DFT results

crystal, case, method, result
gas-phase protolysis Sc(Me-amd)3 + CH3OH → Sc(Me-amd)2(CH3O) + HMe-amd, "HMe-amd: N,N'-dimethylacetamidine, Me-amd: N,N'-dimethylacetamidinate", ωB97X-D3(BJ), Sc-N distance (reacting bond in the first reactant) 2.18 Å; Sc-N Mayer bond order (reacting bond in the first reactant) 0.99; Hirshfeld charge on the Sc in the first reactant 0.50 e; H-O distance (reacting bond in the second reactant) 0.96 Å; H-O Mayer bond order (reacting bond in the second reactant) 0.98
ligand exchange Sc(N(CH3)2)3 + Al(CH3)3 → Sc(N(CH3)2)2(CH3) + Al(N(CH3)2)(CH3)2 in the gas phase, -, ωB97X-D3(BJ), Sc-N distance (reacting bond in the first reactant) 2.00 Å; Sc-N Mayer bond order (reacting bond in the first reactant) 0.88; Hirshfeld charge on the Sc in the first reactant 0.68 e; Al-C distance (reacting bond in the second reactant) 1.96 Å; Al-C Mayer bond order (reacting bond in the second reactant) 1.05; Hirshfeld charge on the Al in the second reactant 0.59 e
gaseous Sc(NH2)(OEt)2⁻, "doublet, anion of: amidodiethoxoscandium", ωB97X-D3(BJ), Sc-N distance 2.048 Å; Sc-O distance (center to ligand) 1.920 Å; N-Sc-O angle 112 degrees; O-Sc-O angle 117 degrees